Computed values

LDA gives Pb4HgSnSe6 (P-3m1) a hole mass (harmonic mean over directions) of 0.231 m_e. Stillinger-Weber (force field) gives rhombohedral Cd4SSeTe2 (R3m, rhombohedral) a lowest optical phonon at the zone centre (negative if imaginary) of 41.77 cm⁻¹. optB88-vdW predicts that HfTiV2Si4 (Pmmm) has a density of states within about 0.2 eV of the Fermi level of 0.581 states/eV per atom. PET-MAD-S 1.6 (machine-learned potential) gives TaWRu3Co3 (P4mm) (+1.5% biaxial strain in the (001) plane) an energy relative to the unstrained cell of 6.415 meV/atom and a mean in-plane stress, positive in tension of 5.023 GPa. PBE gives monoclinic CdGe2S5Si (Cm, monoclinic) (remark: doubtful: the gap is so narrow that the bands may be inverted) a mean electron effective mass of 2.81 m_e. MS2 gives tetragonal In3Mg (I4/mmm, tetragonal) a density of states within about 0.2 eV of the Fermi level of 0.428 states/eV per atom and a mean Fermi velocity of 12.37 10⁵ m/s. PBE gives tetragonal B2Ir2Zn (I4/mmm, tetragonal) ((001) biaxial strain, ε = -3.6%) (remark: doubtful) an energy relative to the unstrained cell of 28.37 meV/atom. PBEsol predicts that rhombohedral Cr3Li2O8Te (R-3m, rhombohedral) ((10-10) biaxial strain, ε = +1.5%) has a calculated band gap of 0.00 eV. RPBE predicts that trigonal CuFe5Se6 (P-3m1, trigonal) (-3% [11-20] uniaxial strain) has a net magnetic moment of 0.59 μB/atom. GFN1-xTB (tight binding) predicts that NTi has a shear modulus (Hill average) of 102.7 GPa, a Young's modulus (Hill average) of 268.9 GPa, an elastic constant C11 of 372.9 GPa, an elastic constant C12 of 167.0 GPa and an elastic constant C44 of 102.5 GPa. As measured, it has a shear modulus of 192 GPa (cubic), a Young's modulus of 440 GPa, a C11 of 625 GPa (cubic), a C12 of 165 GPa (cubic) and a C44 of 163 GPa (cubic). PBEsol predicts that trigonal Al2Cu6Nb3Ti (P-3m1, trigonal) has a density of states within about 0.4 eV of the Fermi level of 0.718 states/eV per atom. GW (G0W0 from PBE) predicts that Zn2SeS (P-4m2) has a calculated band gap of 2.65 eV.